Calculations on H2O adsorbed on GaAs(110) carrying a single OH on every top-layer Ga and a single H on every top-layer As (coverage 0.74 per nm², reacted: split into OH2 (with H from the surface, unbound) and H (on O), 1 O-H bond opened) with ωB97M-V//r2SCAN+rVV10 (remark: not checked against measurements; the surface is metastable, as it has a lower form; other products may be lower) yield an energy change on reactive adsorption of the gas-phase molecule (negative if exothermic) of -1.00 eV.
Calculations on the reaction La* + 3 F* + THF(g) → La vacancy + LaF3(THF)(g) at a top La atom (originally bonded to 9 F) on LaF3(0001) (1.33 nm² cell) with ωB97M-V//r2SCAN+rVV10 (remark: not checked against measurements) yield an overall reaction energy per atom removed of 5.43 eV.